DFT results

compound & space group & system & theory & remark & result \\
\hline
cubic WNb & Pm-3m & - & r²SCAN & - & density of states within about 0.4 eV of the Fermi energy 0.655 states/eV per atom \\
orthorhombic Ni$_3$Pd$_2$ & Immm & AFM, alternating (110) planes & LDA & doubtful & density of states within about 0.4 eV of the Fermi energy 1.955 states/eV per atom \\
orthorhombic Ti$_3$VSi$_8$ & Pmm2 & lattice parameters set to HfTi$_3$Si$_8$ values & GGA-PBEsol & - & density of states within about 0.4 eV of the Fermi energy 0.417 states/eV per atom \\
orthorhombic NbTiSi$_4$ & Pmma & biaxially strained by -3% in the (001) plane & r²SCAN & - & density of states within about 0.4 eV of the Fermi energy 0.326 states/eV per atom; strain energy per atom 34.38 meV/atom; direction-averaged in-plane stress σ$_{ip}$ (positive for tension) -12.87 GPa \\